First-principles data

| formula | case | theory | remark | result |
|---|---|---|---|---|
| monoclinic gallium sesquioxide | point defect C_Ga, tetrahedral Ga site, charge +1, C relaxed off the site, no free-carrier scattering, 1e20 defects/cm³ | HSE06 (partly with r²SCAN force constants) + T-matrix and Boltzmann transport | the same calculation in r2SCAN missed its lab check on dopants that give free carriers; the defect's scattering is probably a little low | mean defect scattering rate of 1.5 THz phonons 4.5 ns⁻¹; mean defect scattering rate of 2 THz phonons 15 ns⁻¹; mean defect scattering rate of 3 THz phonons 85 ns⁻¹; mean defect scattering rate of 4 THz phonons 94 ns⁻¹; mean defect scattering rate of 6 THz phonons 120 ns⁻¹ |
| gaseous Ir(CH3CH(CH3)O)F5 | - | ωB97M-V//ωB97X-D3(BJ) | the doublet is spin-contaminated, so the true gap may be twice this; strong spin-orbit coupling is left out | energy of the doublet relative to the quartet 32.8 kJ/mol |
| c-elemental silicon | point defect Ge_i, net spin 1 μB at charge +1 and 0 μB at charge 0, in a metastable form at charge 0 | HSE | one charge is never the lowest (negative U); such energies were too low in their lab check | vertical photoionisation energy for electron release from charge state 0 0.64 eV; vertical luminescence energy for valence-band hole capture, initial defect charge 0 0.50 eV |
| an isolated pair of neutral Tc and Sn atoms | lowest electronic state found, the interaction energy over the bare nuclei's repulsion | scalar-relativistic r²SCAN | not checked against measurements; r2SCAN's free Tc atom has a configuration that isn't the lowest in CCSD(T) | screening function φ(1.1 Å) 0.00558; screening function φ(1.2 Å) 0.00403; screening function φ(1.3 Å) 0.00288; screening function φ(1.4 Å) 0.00205; screening function φ(1.5 Å) 0.00143; screening function φ(1.6 Å) 0.000960 |